First-principles data

* Ni6SiAs (space group No. 63): r²SCAN magnetic moment 0.00 μB per atom
* Sc5As2(42-1) surface (space group No. 15): r²SCAN surface energy 1.19 J/m²
* Sm3TiSb5(21-30) surface (space group No. 193): r²SCAN work function 3.64 eV
* Ag2HgSiSeS3 (space group No. 7): r2SCANh, of the electrons alone, at long wavelengths birefringence 0.141, refractive index 2.537
* Ti5O2 (space group C2/m): r²SCAN bulk modulus 178 GPa
* YVFe11 (space group No. 44): r²SCAN bulk modulus 144 GPa
* ordered CdGeAs0.5P1.5 (space group No. 5), temperature: 300: r2SCAN+rVV10 lattice thermal conductivity along c at 300 K by the Boltzmann equation in r2SCAN 10.83 W/(m K)
* Y3MnCo8 (space group No. 160): r2SCAN, for the best-conducting or the mean polarisation (remark: above a zero of ε1 at 0.65 eV that is too damped to count) energy of the lowest plasmon for the best-conducting or the mean polarisation 14.17 eV